Compound; Symmetry; Case; Functional; Overall tandem photovoltaic conversion efficiency [%]; top subcell short-circuit current density (JSC) [mA/cm²]; Short-circuit photocurrent density of the Si cell [mA/cm²]; top-cell open-circuit voltage [V]
zinc-blende gallium(III) phosphide; -; thickness: 1500, lifetime: 10; DEVSIM; 4.6; 2; 40.6; 1.77
In3GaP4; P-43m; thickness: 1500, lifetime: 10; DEVSIM; 33.8; 22.8; 19.9; 1.17